First-principles data

[revTPSS] RbInCu2O4 (No. 38) (remark: doubtful: it includes the strain energy of another functional's geometry): formation energy = -0.7 eV/atom
[DFT (PBE)] Ge5Si6C5 (No. 8): density of states within about 0.4 eV of the Fermi level = 0.125 states/eV per atom
[CHGNet 0.3.0 (machine-learned potential)] dihafnium nitride (No. 136), +3% uniaxial strain along [001], other dimensions held: energy relative to the unstrained cell = 12.59 meV/atom, uniaxial stress, positive in tension = 7.875 GPa
[hybrid DFT (HSE06)] PbSnI6 (No. 146): calculated smallest direct gap = 1.315 eV
[PET-MAD-S 1.6 (machine-learned potential)] In2NSb (No. 115): volume = 24 Å³/atom
[DFT-LDA] Sn2GeSi (No. 115), at 6 GPa (remark: without LO-TO splitting): highest zone-center phonon frequency = 380 cm-1
[PET-OMat-S (machine-learned potential)] zinc-blende ZnS (F-43m), +3% biaxial strain in the (001) plane: lowest optical phonon at the zone centre (negative if imaginary) = 245.1 cm⁻¹
[DFT (PBE)] Ga3AlO6 (No. 8), at 7.5 GPa: volume = 10 Å³/atom
[DFT (PBEsol)] SnSiC2 (P63mc): hole mass (harmonic mean over directions) = 0.507 m_e
[rev-vdW-DF2] WMoS2Se2 (No. 156), +4.5% biaxial strain in the (0001) plane (remark: without LO-TO splitting): highest zone-center phonon frequency = 412 cm-1
[SevenNet-l3i5+D3(BJ) (machine-learned potential)] Bi2Sb4SeTe8 (No. 8), +3% biaxial strain in the (100) plane: volume = 32 Å³/atom
[DFT (PBE)] corundum-type indium sesquioxide, +3% biaxial strain in the (0001) plane: mean electron effective mass = 0.13 m_e; vs experiment: unstrained In2O3 (cubic, Ia-3): electron mass 0.3 m_e
[DFT (PBEsol)] tantalum(IV) sulfide, 2D form, +1.6% biaxial strain in its plane: density of states within about 0.2 eV of the Fermi level = 0.754 states/eV per atom, energy relative to the unstrained cell = 8.175 meV/atom, mean in-plane stress, positive in tension = 2.484 N/m
[DFT (PBE)] Fe2CoAu (No. 123) (remark: without LO-TO splitting): highest zone-center phonon frequency = 238 cm-1
[PW91] lithium calcium germanate (No. 121), -1.5% biaxial strain in the (001) plane: mean electron effective mass = 0.49 m_e
[DFT (PBE)] Mo2CoS4 (No. 12), -1% biaxial strain in the (010) plane: longest distance from Co to its first shell of neighbours = 2.325 Å, strain normal to the (010) plane = 0.657 %